Computed values

Compound & Symmetry & Functional & Result \\
\hline
Cu$_{2}$AgZn & Cmcm, No. 63 & r2SCAN & ρλ figure of merit along the worst transport axis 10.8 ×10⁻¹⁶ Ω m² \\
Ho$_{3}$Ir$_{2}$Ge$_{3}$ & Cmcm, No. 63 & r2SCAN & ρλ figure of merit along the worst transport axis 33.9 ×10⁻¹⁶ Ω m² \\
MgZr$_{4}$ & I4/m, No. 87 & r2SCAN & ρλ figure of merit along the worst transport axis 18.7 ×10⁻¹⁶ Ω m²; spin polarisation of the current -1 % \\
Nb$_{3}$W$_{2}$Mo$_{3}$ & Immm, No. 71 & r2SCAN & ρλ figure of merit along the worst transport axis 9.24 ×10⁻¹⁶ Ω m² \\
Sc$_{2}$ZnGa$_{8}$ & P4/mmm, No. 123 & r2SCAN & ρλ figure of merit along the worst transport axis 12.8 ×10⁻¹⁶ Ω m² \\
ScIn$_{2}$S$_{4}$ & Imma, No. 74 & r2SCAN & ρλ figure of merit along the worst transport axis 27.7 ×10⁻¹⁶ Ω m² \\
TiNiRhCu & Pmmm, No. 47 & r2SCAN & ρλ figure of merit along the worst transport axis 37.1 ×10⁻¹⁶ Ω m² \\
BaCa$_{2}$Zn & P4mm, No. 99 & r2SCAN & ρλ figure of merit along the worst transport axis 39.7 ×10⁻¹⁶ Ω m²; spin polarisation of the current 18 % \\
Fe$_{2}$Ni & C2/m, No. 12 & r2SCAN & ρλ figure of merit along the worst transport axis 10.2 ×10⁻¹⁶ Ω m²; spin polarisation of the current 72 % \\
LaRhIrP2 & P4/nmm & r2SCAN & ρλ figure of merit along the worst transport axis 35.0 ×10⁻¹⁶ Ω m² \\
CoGa3 & P42/mnm & r2SCAN & ρλ figure of merit along the worst transport axis 36.3 ×10⁻¹⁶ Ω m² \\
Sc2HfZnN & P4/mmm & r2SCAN & ρλ figure of merit along the worst transport axis 24.2 ×10⁻¹⁶ Ω m² \\